DFT results

## SnFeCuLiS₄ (space group I4̄, tetragonal)
r2SCAN results
shear modulus G: 23 GPa
elastic modulus (E): 60 GPa

## ordered LiVSe₀.₅S₁.₅ (space group Pmc2₁, orthorhombic)
r²SCAN+rVV10 results
shear modulus G: 54 GPa
elastic modulus (E): 127 GPa

## Nb2Cr2C3 (space group C2/m)
r2SCAN results
shear modulus G: 152 GPa
elastic modulus (E): 373 GPa

## MoTaCuO₆ (space group P2₁, monoclinic)
r2SCAN results
shear modulus G: 68 GPa
elastic modulus (E): 177 GPa

## SnIn₃Pt₃PdTi₄Li₃ (space group R3m, rhombohedral)
r²SCAN+rVV10 results
shear modulus G: 63 GPa
elastic modulus (E): 164 GPa

## AlCH (space group P4/nmm, tetragonal)
r²SCAN+rVV10 results
shear modulus G: 37 GPa
elastic modulus (E): 89 GPa

## NaHTe (space group P21/m)
r²SCAN+rVV10 results
shear modulus G: 8 GPa
elastic modulus (E): 21 GPa

## TaFeTe₃ (space group P2₁/m, monoclinic)
r²SCAN+rVV10 results
shear modulus G: 22 GPa
elastic modulus (E): 52 GPa

## SnAl₆Ba₂Te₁₂ (space group C2, monoclinic)
r2SCAN results
shear modulus G: 14 GPa
elastic modulus (E): 33 GPa

## W₂IrBa₄LiO₁₂ (space group P4/mmm, tetragonal)
r²SCAN+U results
shear modulus G: 80 GPa
elastic modulus (E): 202 GPa

## ScBiO₄ (space group Cmmm, orthorhombic)
r2SCAN results
shear modulus G: 79 GPa
elastic modulus (E): 205 GPa

## BiRh3O6 (space group C2/m)
r2SCAN results
shear modulus G: 54 GPa
elastic modulus (E): 142 GPa